First-principles data

| crystal | case | functional | remark | result |
|---|---|---|---|---|
| amorphous SiO₂ surface with an OH density of 4.1 nm⁻² | reaction [C6H4N3]* + HfCp(NMe2)3 → NMe2* + [C6H4N3]Hf(C5H5)(NMe2)2 (HfCp(NMe2)3 = (cyclopentadienyl)tris(dimethylamido)hafnium) at a full inhibitor layer of benzotriazole (bound by benzotriazole + OH* → C6H4N3* + H2O; 2.1 per nm²), 1.45 nm² cell | HSE06-D3(BJ)//r2SCAN+rVV10 | not checked against measurements; one patch of a glass that a learned potential made; the separated products may be too high; the slab has a lower form | overall reaction energy, separated reactants to separated products -0.45 eV |
| clean W(110) | reaction WCl5 → WCl4* + Cl* at a full inhibitor layer of (dimethylamino)trimethylsilane (bound by SiMe3(NMe2) → SiC5H14N* + ½ H2; 2.0 per nm²), less one molecule per cell,, 1.48 nm² cell | optB88-vdW//r2SCAN+rVV10 | not checked against measurements; other bonds change too | reaction energy to the adsorbed products, relative to the separated reactants -6.67 eV |